When N incorporated on the O sublattice paired with Si incorporated on the Zn sublattice (N_O–Si_Zn) in wurtzite ZnO (No. 186) (lowest-energy configuration for each charge state) is calculated with r2SCAN meta-GGA (remark: not checked against measurements), the lowest eigenvalue of the elastic dipole tensor in charge state +1, with the Fermi level at the VBM (positive for lattice expansion) is -2.9 eV, the middle principal elastic dipole moment at charge +1, Fermi level at VBM (sign convention: positive expands the crystal) is -2.6 eV and the largest principal elastic dipole component, q = +1, Fermi level referenced to and set at the VBM (positive sign for lattice dilation) is -2.4 eV. We ran r2SCAN meta-GGA on Al incorporated on the Si sublattice paired with S incorporated on the O sublattice (Al_Si–S_O) in α-quartz SiO2 (lowest-energy configuration for each charge state) (remark: the supercell may bias an open shell's anisotropy; not checked against measurements) and found that its lowest principal value of the force dipole tensor at defect charge q = 0 (positive when it dilates the crystal) is 1.6 eV, its median of the three elastic dipole tensor eigenvalues for the defect with charge 0 (positive when the crystal tends to expand) is 4.9 eV and its maximum eigenvalue of the elastic dipole tensor Pij for q = 0 (positive = expansive) is 8.9 eV. We ran HSE06 hybrid DFT on Zr on Sc's site next to a vacancy of O in cubic Sc2O3 (Ia-3) (in its lowest form at each charge) (remark: not checked against measurements) and found that its lowest eigenvalue of the elastic dipole tensor in charge state +1, with the Fermi level at the VBM (positive for lattice expansion) is 0.6 eV, its middle principal elastic dipole moment at charge +1, Fermi level at VBM (sign convention: positive expands the crystal) is 2.0 eV and its largest principal elastic dipole component, q = +1, Fermi level referenced to and set at the VBM (positive sign for lattice dilation) is 2.6 eV. When Be incorporated on the Ga sublattice paired with Ca incorporated on the Ga sublattice (Be_Ga–Ca_Ga) in β-Ga2O3 (No. 12) (lowest-energy configuration for each charge state) is calculated with DD-r2SCAN (remark: not checked against measurements), the lowest principal value of the force dipole tensor at defect charge q = 0 (positive when it dilates the crystal) is 1.3 eV, the median of the three elastic dipole tensor eigenvalues for the defect with charge 0 (positive when the crystal tends to expand) is 11.5 eV and the maximum eigenvalue of the elastic dipole tensor Pij for q = 0 (positive = expansive) is 11.8 eV. When As on N's site next to interstitial Ga in wurtzite GaN (P63mc) (in its lowest form at each charge) is calculated with r2SCAN meta-GGA (remark: not checked against measurements), the lowest eigenvalue of the elastic dipole tensor in charge state +3, with the Fermi level at the VBM (positive for lattice expansion) is 33.9 eV, the middle principal elastic dipole moment at charge +3, Fermi level at VBM (sign convention: positive expands the crystal) is 42.1 eV and the largest principal elastic dipole component, q = +3, Fermi level referenced to and set at the VBM (positive sign for lattice dilation) is 43.0 eV. We ran DD-r2SCAN on a cadmium–tellurium divacancy (V_Cd–V_Te) in zinc-blende CdTe (lowest-energy configuration for each charge state) (remark: not checked against measurements) and found that its lowest principal value of the force dipole tensor at defect charge q = 0 (positive when it dilates the crystal) is -1.9 eV, its median of the three elastic dipole tensor eigenvalues for the defect with charge 0 (positive when the crystal tends to expand) is -0.4 eV and its maximum eigenvalue of the elastic dipole tensor Pij for q = 0 (positive = expansive) is -0.4 eV. We ran DD-r2SCAN on S on As's site next to Zn on Ga's site in CuAu-I ordered InGaAs2 (P-4m2) (an ordered alloy, in its lowest form at each charge) (remark: not checked against measurements) and found that its lowest principal value of the force dipole tensor at defect charge q = 0 (positive when it dilates the crystal) is -2.4 eV, its median of the three elastic dipole tensor eigenvalues for the defect with charge 0 (positive when the crystal tends to expand) is -2.1 eV and its maximum eigenvalue of the elastic dipole tensor Pij for q = 0 (positive = expansive) is -1.2 eV. When Ga incorporated on the Sn sublattice paired with Ga incorporated on the Sn sublattice (Ga_Sn–Ga_Sn) in cassiterite (SnO2) (lowest-energy configuration for each charge state) is calculated with DD-r2SCAN (remark: the supercell may bias an open shell's anisotropy; not checked against measurements), the lowest eigenvalue of the elastic dipole tensor in charge state -1, with the Fermi level at the VBM (positive for lattice expansion) is -15.8 eV, the middle principal elastic dipole moment at charge -1, Fermi level at VBM (sign convention: positive expands the crystal) is -14.3 eV and the largest principal elastic dipole component, q = -1, Fermi level referenced to and set at the VBM (positive sign for lattice dilation) is -3.5 eV.